HfF₄ in amorphous form, reaction Hf* + 4 F* + 4 Al(CH3)3(g) → Hf vacancy + Hf(CH3)4(g) + 4 AlF(CH3)2(g) at a top Hf atom (originally bonded to 6 F), 1.39 nm² cell
functional: RPBE//r2SCAN+rVV10
remark: r2SCAN+rVV10 missed its lab check on which materials etch; one site of one small amorphous model
overall reaction energy per atom removed: 2.03 eV